Computed values

Q: What does DD-r2SCAN give for P on the Si site paired with an interstitial H atom in sinoite (disilicon dinitride oxide) (ground-state configuration in each charge state) (remark: not checked against measurements)?
A: The relaxation volume in charge state 0 is -2.5 Å3, the biaxial strain coefficient of the formation energy, (001) plane, tensile strain positive, charge state q = 0 is 17 meV/% and the slope of defect formation energy vs. axial tensile strain, uniaxial stress in the [100] direction, q = 0 is -30 meV/%.

Task: estimate the DD-r2SCAN result for interstitial Ir in alpha-Al2O3 (space group R-3c) (in its lowest form at each charge) (remark: not checked against measurements).
Answer: relaxation volume (charge state +2, electron reservoir at the VBM) 18.4 Å3 and relaxation volume at charge +2, Fermi level at the bottom of the conduction band 34.5 Å3

Task: estimate the DD-r2SCAN result for O on C's site next to Sc on Si's site in 4H-SiC (space group P63mc) (in its lowest form at each charge) (remark: not checked against measurements).
Answer: relaxation volume (charge state -1, electron reservoir at the VBM) 11.2 Å3, relaxation volume at charge -1, Fermi level at the bottom of the conduction band 10.8 Å3, biaxial strain coefficient of the formation energy ((001) plane, tensile strain positive) in charge state -1, Fermi energy at the valence-band maximum -182 meV/%, strain derivative of the defect formation energy for uniaxial stress along [100] (tensile strain positive), charge state -1, EF at the VBM, minimum over defect orientations -95 meV/% and formation energy change per unit tensile strain under [100] uniaxial stress, highest value over orientations, q = -1, EF at the valence band maximum -27 meV/%

Task: estimate the DD-r2SCAN result for Cd on the Ga site paired with S on the N site in GaN (gallium(III) nitride) (ground-state configuration in each charge state) (remark: not checked against measurements).
Answer: relaxation volume in charge state 0 19.7 Å3, biaxial strain coefficient of the formation energy, (001) plane, tensile strain positive, charge state q = 0 -376 meV/%, strain sensitivity of the defect formation energy under [100] uniaxial tensile stress, signed minimum over orientations (q = 0) -150 meV/% and strain derivative of the defect formation energy for uniaxial stress along [100] (tensile strain positive), charge state 0, maximum over defect orientations -115 meV/%

Q: What does DFT-r2SCAN give for F on the O site paired with N on the O site in cubic scandium(III) oxide (ground-state configuration in each charge state) (remark: not checked against measurements)?
A: The relaxation volume in charge state 0 is 3.4 Å3, the minimum dE_f/dε over defect orientations for biaxial tensile strain in the (001) plane, charge state 0 is -44 meV/%, the biaxial strain coefficient of the defect formation energy ((001) plane, tensile positive), highest value over all orientations, charge state 0 is -39 meV/%, the strain sensitivity of the defect formation energy under [110] uniaxial tensile stress, signed minimum over orientations (q = 0) is -31 meV/% and the strain derivative of the defect formation energy for uniaxial stress along [110] (tensile strain positive), charge state 0, maximum over defect orientations is -3 meV/%.

Task: estimate the DFT-r2SCAN result for Co on the Y site in cubic yttrium(III) oxide (ground-state configuration in each charge state) (remark: not checked against measurements).
Answer: relaxation volume (charge state -1, electron reservoir at the VBM) -6.2 Å3 and relaxation volume at charge -1, Fermi level at the bottom of the conduction band -10.6 Å3

Task: estimate the DFT-r2SCAN result for C on O's site next to S on O's site in monoclinic HfO2 (space group P21/c) (in its lowest form at each charge) (remark: not checked against measurements).
Answer: relaxation volume (charge state -2, electron reservoir at the VBM) 13.1 Å3, relaxation volume at charge -2, Fermi level at the bottom of the conduction band 11.4 Å3, biaxial strain coefficient of the formation energy ((001) plane, tensile strain positive) in charge state -2, Fermi energy at the valence-band maximum -409 meV/% and ∂E_form/∂ε for [100] uniaxial loading with free lateral relaxation, tensile strain positive, charge -2, Fermi energy at the VBM -145 meV/%

Task: estimate the DD-r2SCAN result for Tc on the Ge site in rutile germanium oxide (space group P42/mnm, tetragonal) (ground-state configuration in each charge state) (remark: not checked against measurements).
Answer: relaxation volume in charge state 0 5.9 Å3